Computed values

| Crystal | System | Method | Remark | Result |
|---|---|---|---|---|
| amorphous oxide with a metal composition of In:Ga:Zn = 2:1:1 | O atom (bonded to 2 In and 1 Ga at 1.85 to 2.15 Å), quenched structure 1, no defects | LAK on r²SCAN geometries | such values missed their lab check; a learned potential made the glass | ¹⁷O quadrupolar coupling constant C_Q 4.06 MHz |
| amorphous Ga2O3 | O atom (bonded to 2 Ga; 3.15 Å from the defect) at an O vacancy (charge 0; the missing O was bonded to 4 Ga; nearest metals Ga at 1.5 Å, Ga at 1.8 Å, Ga at 2.3 Å, Ga at 2.3 Å and Ga at 3.4 Å) | r2SCAN meta-GGA | such values missed their lab check; a learned potential made the glass | ¹⁷O quadrupolar coupling constant C_Q -6.11 MHz; electric-field-gradient (EFG) asymmetry η 0.45 |
| amorphous InGaZnO4 | O atom (bonded to 1 In, 1 Ga and 2 Zn; 3.43 Å from the defect) at an O vacancy (charge 0; the missing O was bonded to 2 Ga and 1 Zn; nearest metals Ga at 2.3 Å, Zn at 2.7 Å, Ga at 3.1 Å, Ga at 3.2 Å and Zn at 3.5 Å) | LAK on r²SCAN geometries | such values missed their lab check; a learned potential made the glass; includes a lasting rearrangement of the glass | ¹⁷O quadrupolar coupling constant C_Q 2.87 MHz |
| non-crystalline In-Zn oxide of metal composition In:Zn = 5:1 | O atom (bonded to 3 In and 1 Zn at 2.01 to 2.34 Å), quenched structure 2, no defects | r2SCAN meta-GGA | such values missed their lab check; a learned potential made the glass | ¹⁷O quadrupolar coupling constant C_Q 1.98 MHz; electric-field-gradient (EFG) asymmetry η 0.32 |
| amorphous oxide with a metal composition of In:Ga:Zn = 1:1:2 | O atom (bonded to 2 In and 2 Zn at 2.03 to 2.11 Å), quenched structure 1, no defects | r²SCAN with semicore states | such values missed their lab check; a learned potential made the glass | ¹⁷O quadrupolar coupling constant C_Q -2.06 MHz |
| non-crystalline In-Zn oxide of metal composition In:Zn = 1:2 | O atom (bonded to 1 In and 3 Zn; 3.58 Å from the defect) at an O vacancy holding one H (charge +1; as H on metal; the missing O was bonded to 2 In and 2 Zn; nearest metals Zn at 2.0 Å, Zn at 2.1 Å, In at 2.1 Å, In at 2.4 Å and Zn at 3.4 Å) | LAK on r²SCAN geometries | such values missed their lab check; a learned potential made the glass | ¹⁷O quadrupolar coupling constant C_Q 2.52 MHz |
| amorphous oxide with a metal composition of In:Ga:Zn = 1:1:4 | O atom (bonded to 1 In and 2 Ga; 2.24 Å from the defect) at interstitial H (charge -1; as a hydroxyl; nearest metals Ga at 2.5 Å, Zn at 2.7 Å, In at 2.8 Å, Ga at 3.4 Å and Zn at 3.6 Å) | LAK on r²SCAN geometries | such values missed their lab check; a learned potential made the glass; metals trap two of the electrons, and in HSE06 such forms are almost never as stable as charge +1; includes a lasting rearrangement of the glass | ¹⁷O quadrupolar coupling constant C_Q 3.91 MHz |
| amorphous oxide with a metal composition of In:Ga:Zn = 3:1:2 | O atom (bonded to 2 In and 1 Zn; 3.34 Å from the defect) at interstitial H (charge -1; as a hydroxyl; nearest metals Zn at 2.3 Å, Zn at 2.5 Å, In at 2.8 Å, In at 2.8 Å and Zn at 2.9 Å) | LAK on r²SCAN geometries | such values missed their lab check; a learned potential made the glass; it may ionize in a larger cell; metals trap two of the electrons, and in HSE06 such forms are almost never as stable as charge +1 | ¹⁷O quadrupolar coupling constant C_Q -2.22 MHz |